DFT results

At the PBE level, the (11-20) surface of trigonal Nb2WCN2 (#156) (thickness t = 4.4 Å) shows a surface formation energy of 3.04 J m⁻².